| compound | symmetry | system | method | remark | vacuum work function [eV] | lab value |
|---|---|---|---|---|---|---|
| MoCo | - | (101) film, about 8 Å thick ({111} on the underlying cubic axes), with Ni for the outermost Co | GGA-PBE | - | 4.91 | - |
| orthorhombic NiGe (010) | Pnma | thickness t = 7.0 Å | revPBE | - | 4.42 | - |
| HfTi2CN2 (110) | I4/mmm | thickness t = 8.8 Å | RPBE | - | 2.64 | - |
| CrCo2Al | Fm-3m | (110) surface, 6.0 Å film | WC | doubtful | 4.71 | - |
| Al4CuRu (100) | P4/nmm | thickness t = 6.2 Å | r2SCAN+SOC | - | 4.37 | - |
| AlInSb2 (010) | Cm | thickness t = 8.6 Å | GGA-PBE | - | 4.26 | - |
| rutile VO2 (001) | - | thickness t = 7.0 Å | GGA-PBEsol | - | 4.71 | VO2 (P21/c): work function 4.81 eV |
| NbTiO4 | - | thin film exposing the (100) face, film thickness ca. 10 Å, Miller indices {110} in the underlying tetragonal lattice, S substitution at the outermost O positions | RPBE | - | 5.22 | - |